* an O vacancy in amorphous In-Ga-Zn oxide (In:Ga:Zn = 4:2:3): r2SCAN meta-GGA (remark: a learned potential made the glass; not checked against measurements) standard deviation across samples of the long-range diffusion barrier starting from the lowest-energy site, charge +2 0.14 eV
* an O vacancy in amorphous In-Ga-Zn oxide (In:Ga:Zn = 3:1:2): DD-PBE0 (remark: a learned potential made the glass; not checked against measurements) standard deviation across samples of the long-range diffusion barrier starting from the lowest-energy site, charge +2 0.23 eV
* amorphous indium gallium zinc oxide (In:Ga:Zn = 3:2:1 in atomic ratio) with interstitial hydrogen: HSE06 hybrid DFT (remark: a learned potential made the glass; the activation energy is too high, to judge by measurements) standard deviation across samples of the long-range diffusion barrier starting from the lowest-energy site, charge +1 0.17 eV
* H interstitial in amorphous Ga-Zn-O (Ga:Zn = 1:2): r2SCAN meta-GGA (remark: a learned potential made the glass; the activation energy is too high, to judge by measurements) standard deviation across samples of the long-range diffusion barrier starting from the lowest-energy site, charge +1 0.12 eV
* H interstitial in low-density amorphous InGaZnO₄ (5.53 g/cm³): HSE06 (relaxed in HSE06) (remark: a learned potential made the glass; the activation energy is too high, to judge by measurements) standard deviation across samples of the long-range diffusion barrier starting from the lowest-energy site, charge +1 0.12 eV
* an O vacancy in amorphous In-Ga oxide (In:Ga = 2:1): HSE06 hybrid DFT (remark: a learned potential made the glass; not checked against measurements) standard deviation across samples of the long-range diffusion barrier starting from the lowest-energy site, charge +2 0.18 eV
* H interstitial in amorphous In-Zn-O (In:Zn = 1:1): HSE06 (relaxed in HSE06) (remark: a learned potential made the glass; the activation energy is too high, to judge by measurements) standard deviation across samples of the long-range diffusion barrier starting from the lowest-energy site, charge +1 0.12 eV
* oxygen vacancy in amorphous In–Ga–Zn–O (In:Ga:Zn = 2:1:3): DD-PBE0 (remark: a learned potential made the glass; not checked against measurements) standard deviation across samples of the long-range diffusion barrier starting from the lowest-energy site, charge +2 0.27 eV